Simulation summary

Q: What does r²SCAN give for cubic Mg2NiPt in Fm-3m, cubic?
A: The ε″ (interband, 0.5 eV) is 165, the ε″ (interband, 0.75 eV) is 76, the ε″ (interband, 1 eV) is 37, the ε″ (interband, 1.25 eV) is 31, the ε″ (interband, 1.5 eV) is 23 and the ε″ (interband, 2 eV) is 15.

Task: estimate the r2SCAN+rVV10 result for triclinic CaSe4Br6 in P-1, triclinic.
Answer: ⟨q_Bader⟩(Ca) 1.56 e, ⟨q_Bader⟩(Se) 0.32 e and ⟨q_Bader⟩(Br) -0.48 e

Q: What does r2SCAN + spin-orbit coupling give for wurtzite GaN?
A: The SOC-induced valence-band spin splitting is 0.00 meV and the spin splitting of the conduction band is 0.00 meV.

Q: What does r2SCAN+rVV10 give for Fr2TlAuCl6 in Fm-3m?
A: The CIELAB lightness is 59, the CIELAB red-green coordinate a* is 12, the b* value is 69 and the C* (CIELAB color) is 70.

Task: estimate the r²SCAN result for orthorhombic CaPd2Zn3 in Cmcm, orthorhombic.
Answer: first-neighbor distance r(Pd–Zn) 2.52 Å, nearest-neighbour spacing d(Zn–Zn) 2.53 Å and first-neighbor distance r(Ca–Zn) 3.15 Å

Task: estimate the r²SCAN result for orthorhombic CaZn in Pnma, orthorhombic.
Answer: DOS(E_F) 0.67 per eV per atom

Q: What does r²SCAN give for cubic Co7NiSi16 in Fm-3m, cubic?
A: The Co 3d orbital occupancy per atom is 8.1, the band center ε_3d − E_F of occupied Co states is -2.31 eV, the Ni 3d orbital occupancy per atom is 8.9, the band center ε_3d − E_F of occupied Ni states is -3.21 eV, the Si 3p orbital occupancy per atom is 2.8 and the band center ε_3p − E_F of occupied Si states is -4.65 eV.

Q: What does r²SCAN give for tetragonal YTi2Nb in P4/mmm, tetragonal?
A: The Y 4d orbital occupancy per atom is 2.3, the band center ε_4d − E_F of occupied Y states is -1.12 eV, the Ti 3d orbital occupancy per atom is 2.8, the band center ε_3d − E_F of occupied Ti states is -1.03 eV, the Nb 4d orbital occupancy per atom is 4.5 and the band center ε_4d − E_F of occupied Nb states is -1.41 eV.

Task: estimate the r2SCAN+U result for monoclinic Rb3PuO4 in P2/c, monoclinic.
Answer: Bader volume averaged over Rb sites 25.8 Å³, Bader volume averaged over Pu sites 15.6 Å³ and Bader volume averaged over O sites 16.6 Å³

Q: What does r²SCAN give for Na3Zn2AuO6 in C2/m?
A: The density of states effective mass for electrons is 6.1 mₑ, the N_C (300 K) is 3.8e+20 cm⁻³, the CB1–CB2 separation is 0.15 eV, the valence-band hole effective mass is 2.8 mₑ, the hole density-of-states effective mass is 5.1 mₑ and the valence band effective density of states N_v at 300 K is 2.9e+20 cm⁻³.

Q: What does r²SCAN give for monoclinic Zr4Zn2In in Cc, monoclinic?
A: The DOS(E_F) is 0.61 per eV per atom.

Task: estimate the r²SCAN result for trigonal Ti2V3Mo4 in P-3m1, trigonal.
Answer: atomic volume 14.9 Å^3/atom

Task: estimate the r²SCAN result for HfNbRu2 in Pmma.
Answer: computed band gap with SOC 0.00 eV

Q: What does r2SCAN+rVV10 give for C20H22CuN4O8 in P-1?
A: The ⟨q_Bader⟩(N) is -1.32 e, the ⟨q_Bader⟩(H) is 0.32 e, the ⟨q_Bader⟩(Cu) is 1.26 e, the ⟨q_Bader⟩(C) is 0.36 e and the ⟨q_Bader⟩(O) is -1.27 e.

Q: What does r²SCAN give for rhombohedral Na4CeY3S8 in R-3m, rhombohedral?
A: The Ce 5d orbital occupancy per atom is 1.8, the Ce 4f orbital occupancy per atom is 1.2, the occupied Ce 4f band center relative to the valence band maximum is -0.32 eV, the Y 4d orbital occupancy per atom is 1.7, the S 3p orbital occupancy per atom is 4.9 and the occupied S 3p band center relative to the valence band maximum is -3.43 eV.

Task: estimate the r²SCAN result for tetragonal Ti3Fe5 in P4/mmm, tetragonal.
Answer: C_abs/V of a small sphere in water (400–700 nm) 11 μm²/μm³ and C_abs/V of a small sphere in water (700–1350 nm) 5.7 μm²/μm³

Q: What does r²SCAN give for orthorhombic Fe2Co in Cmcm, orthorhombic?
A: The ρλ product along the least favorable axis is 11.4 ×10⁻¹⁶ Ω m² and the current spin polarization is 80 %.

Task: estimate the r²SCAN result for the 99Ru Mössbauer spectrum of tetragonal Nb5Mo4Ru in P4/mmm, tetragonal.
Answer: isomer shift (IS) at the Ru site relative to Ru metal -0.02 mm/s, Ru quadrupole coupling constant -0.42 mm/s, ruthenium electric field gradient (V_zz) -5.47 ×10²¹ V/m² and (V_xx − V_yy)/V_zz at the Ru site 0.00

Q: What does r²SCAN give for tetragonal ScRuAl in I4mm, tetragonal?
A: The absolute value of eQV_zz/h at the ruthenium nucleus is 41.4 MHz, the max. NQR freq. (Ru) is 12.4 MHz, the aluminum electric field gradient (V_zz) is -0.38 ×10²¹ V/m², the (V_xx − V_yy)/V_zz at the Al site is 0.00, the absolute value of eQV_zz/h at the aluminum nucleus is 1.35 MHz and the max. NQR freq. (Al) is 0.404 MHz.

Task: estimate the r²SCAN result for Mg5Rh2 in Ibam.
Answer: Bader volume averaged over Mg sites 6.8 Å³ and Bader volume averaged over Rh sites 44.9 Å³

Task: estimate the r2SCAN+rVV10 result for monoclinic C2H8BrN in C2/c, monoclinic.
Answer: Br 4p orbital occupancy per atom 5.7 and occupied Br 4p band center relative to the valence band maximum -0.45 eV

Q: What does r²SCAN give for tetragonal Ti2FePdPt2Al2 in P-4m2, tetragonal?
A: The second-order elastic constant C11 is 284 GPa, the second-order elastic constant C12 is 104 GPa, the second-order elastic constant C13 is 167 GPa, the second-order elastic constant C33 is 226 GPa, the second-order elastic constant C44 is 91.6 GPa and the second-order elastic constant C66 is 31.9 GPa.

Task: estimate the HSE06 result for Li2Tl2US4 in C2/m.
Answer: computed band gap 2.29 eV

Task: estimate the r2SCAN+U result for orthorhombic Ba2LaTi3O9 in Cmmm, orthorhombic.
Answer: DOS(E_F) 0.15 per eV per atom